DFT results

Within DFT (r2SCAN), Y2Mg3 (P4/mmm) is found to have an enthalpy of formation of -0.09 eV/atom.
Mg6Si2N (Fm-3m) was studied in DFT (r2SCAN), where its enthalpy of formation equals -0.28 eV/atom.
Within DFT (r2SCAN), Li2PaSbO6 (R-3) is found to have an enthalpy of formation of -2.62 eV/atom.
Within DFT (r2SCAN), CuAlW2O8 (P2/c) is found to have an enthalpy of formation of -2.27 eV/atom.
Within DFT (r2SCAN), KRhBeH6 (P312) is found to have an enthalpy of formation of -0.24 eV/atom.
Within DFT (r2SCAN), SrCa2Rh3O8 (R3m) is found to have an enthalpy of formation of -1.88 eV/atom.
Ba3PdAs (P21/c) was studied in r²SCAN+rVV10, where its enthalpy of formation equals -0.89 eV/atom.
Within DFT (r2SCAN), Hf3TiPt4 (Pm) is found to have an enthalpy of formation of -1.14 eV/atom.